Task: estimate the r2SCAN result for the (V_{O}–Mg_{Hf}) defect complex in monoclinic HfO2 (space group P2_1/c, monoclinic) (remark: the host may rearrange around Mg_Hf–v_O(+2)).
Answer: metastable charge-state transition level (2+/+) referenced to the VBM 0.20 eV

Task: estimate the r²SCAN+rVV10 with HSE06 band edges result for the As_{S} defect in trigonal AgScP2S6 (space group P-31c, trigonal).
Answer: zero-phonon energy for electron capture at a centre of charge 0 1.56 eV, structural relaxation energy after a defect of charge 0 captures an electron 0.36 eV, average phonon energy for electron capture in charge state 0 34 meV, lower-bound Huang-Rhys factor for capture of an electron by the defect with charge 0 10.6, classical electron capture barrier for charge state 0 1.02 eV and luminescence band maximum for radiative capture of an electron by the defect with charge 0 1.21 eV

Task: estimate the HSE06 result for the triclinic Cu3(AsO4)2(011) surface (space group P-1, triclinic) (outermost layer Cu, subsurface O, from the bulk band edges).
Answer: ionization energy 8.1 eV

Task: estimate the r²SCAN with HSE06 band edges result for Zr vacancy in Zr3O3N2 (space group Cmcm) (site 4c at 0 0.19 0.25).
Answer: charge-state transition level (2+/+) referenced to the VBM 1.66 eV, charge-state transition level (2+/+) under the CBM 2.42 eV, charge-state transition level (+/0) referenced to the VBM 1.92 eV, charge-state transition level (+/0) under the CBM 2.16 eV, charge-state transition level (0/4−) referenced to the VBM 2.26 eV and charge-state transition level (0/4−) under the CBM 1.82 eV

Task: estimate the HSE06 result for the orthorhombic As2S5(100) surface (space group Fdd2, orthorhombic) (outermost layer S (out of AsS), subsurface As (out of AsS) and S, from the bulk band edges).
Answer: ionization energy 6.5 eV

Q: What does r2SCAN give for the rhombohedral Sr6YGa(BO3)6(3-2-12) surface (space group R-3, rhombohedral) (outermost layer O, subsurface O and 2 O)?
A: The γ_surf is 1.0 J/m^2.

Task: estimate the r2SCAN result for the (Ti_{Ga}–F_{O}) defect complex in beta-Ga2O3.
Answer: charge-state transition level (2+/+) referenced to the VBM 2.36 eV

Task: estimate the r2SCAN result for the tetragonal Sc2V3Si4(001) surface (space group P4_12_12, tetragonal) (outermost layer Sc, subsurface 2 Si).
Answer: work function 3.9 eV

Task: estimate the r2SCAN result for the (01-11) surface of Ba5Cr5O14 (space group P-3m1) (ending in Ba over O).
Answer: work function 2.9 eV

Q: What does r²SCAN+rVV10 give for the monoclinic C9H4MnN2O4(001) surface (space group P2_1/c, monoclinic) (outermost layer H (out of CH2), subsurface N (out of NH), C, H (out of NH), C, N, CH (out of CH2) and C)?
A: The half the trace of the surface stress tensor (tensile positive) is -0.1 N/m.

Task: estimate the r2SCAN result for the (100) surface of YAg (space group Pm-3m) (ending in Y over Ag).
Answer: work function 3.2 eV

Task: estimate the r²SCAN with HSE06 band edges result for the H_{i} defect in triclinic CaHfTi2O7 (space group P-1, triclinic) (remark: further charges may be stable).
Answer: charge-state transition level (+/−) referenced to the VBM 3.85 eV and charge-state transition level (+/−) under the CBM 0.78 eV

Q: What does r²SCAN+rVV10 give for rhombohedral Ba8Rh3S (space group R-3m, rhombohedral)?
A: The magnetic moment at the S site is 0.04 Bohr magnetons.

Task: estimate the r2SCAN result for the rhombohedral KIn3Cr2O8(OH)6(01-12) surface (space group R-3m, rhombohedral) (outermost layer O, subsurface 2 O, O and Cr, from the bulk band edges).
Answer: E_vac − E_CBM 5.1 eV

Q: What does HSE06 give for the (V_{P}–Mg_{In}) defect complex in InP?
A: The total magnetization for charge state q = +2 is 0 Bohr magnetons and the total magnetization for charge state q = 0 is 0 Bohr magnetons.

Q: What does DD-RSH-CAM give for Mg on Al's site in MgAl2S4 (space group Pnma) (site 4a at 0 0 0) (remark: further charges may be stable)?
A: The charge-state transition level (0/−) referenced to the VBM is 0.77 eV and the charge-state transition level (0/−) under the CBM is 3.96 eV.